Calculated properties

formula  functional  remark  result
a-In2O3-GeO2-SnO2-ZnO (24.5 mol% SnO2, 22.7 mol% In2O3 and 20.9 mol% ZnO, balance GeO2)  r²SCAN with HSE06's shift  a learned potential made the glass  refractive index at 633 nm 1.985
Co65Si20P15 metallic glass  r2SCAN  a learned potential made the glass  density 7.363 g/cm³; mean coordination 11.6; mean bond length 2.476 Å; formation energy -0.222 eV/atom
a-Hf0.7Si0.3O2  r2SCAN  a learned potential made the glass  static dielectric constant 13.7
a-Al2O3-HfO2-SiO2 (34.4 mol% SiO2 and 27.4 mol% Al2O3, balance HfO2)  r²SCAN+rVV10  a learned potential made the glass  density 4.972 g/cm³; Young's modulus 124 GPa; mean coordination of the cations 4.93; mean bond length 1.883 Å; formation energy -3.27 eV/atom
a-Se58.4As20S14.6Si7  a learned potential  -  density 3.669 g/cm³; number density 32.61 atoms/nm³; mean coordination 2.343
Fe39B25Co21Y15 metallic glass  r2SCAN  a learned potential made the glass  density 6.502 g/cm³; mean coordination 11.4; mean bond length 2.574 Å; formation energy -0.0518 eV/atom
a-In0.8W0.2O1.8  r²SCAN+rVV10  a learned potential made the glass  density 6.841 g/cm³; Young's modulus 85.9 GPa; mean coordination of the cations 5.57; mean bond length 2.098 Å; formation energy -1.92 eV/atom
amorphous C45B34N21 at 3.289 g/cm³  r²SCAN+rVV10  a learned potential made the glass  Young's modulus 663 GPa; mean coordination 3.95; mean bond length 1.550 Å; formation energy 0.105 eV/atom; pressure 30 GPa
a-Ga2O3-ZnO-SnO2 (46 mol% Ga2O3 and 7.3 mol% SnO2, balance ZnO)  r²SCAN with HSE06's shift  a learned potential made the glass  refractive index at 633 nm 1.930
amorphous GeO2/Y2O3-doped SiO2 (11.9 mol% GeO2 and 8.1 mol% Y2O3)  r²SCAN with HSE06's shift  a learned potential made the glass  computed Tauc gap 6.33 eV; refractive index at 633 nm 1.559
a-SiO2-B2O3-TiO2 (19 mol% B2O3 and 14.3 mol% TiO2, balance SiO2)  r²SCAN with HSE06's shift  a learned potential made the glass  computed Tauc gap 5.38 eV; refractive index at 633 nm 1.528
a-SiO2-Na2O-P2O5-BaO (13.6 mol% Na2O, 7.1 mol% BaO and 4.7 mol% P2O5, balance SiO2)  r2SCAN  a learned potential made the glass  static dielectric constant 5.52
Fe86B14 metallic glass  r2SCAN  a learned potential made the glass  density 7.448 g/cm³; mean coordination 12.4; mean bond length 2.507 Å; formation energy 0.0691 eV/atom
Fe65B26Cr9 metallic glass  r2SCAN  a learned potential made the glass  density 7.123 g/cm³; mean coordination 12.1; mean bond length 2.445 Å; formation energy 0.0383 eV/atom
a-Se49Ge28Si23  r²SCAN with HSE06's shift  a learned potential made the glass; this method failed a lab check: Tauc gap, between like materials  computed Tauc gap 1.23 eV
amorphous In86Zn9W5 oxide  r²SCAN+rVV10  a learned potential made the glass  density 6.914 g/cm³; Young's modulus 107 GPa; mean coordination of the cations 5.58; mean bond length 2.136 Å; formation energy -1.80 eV/atom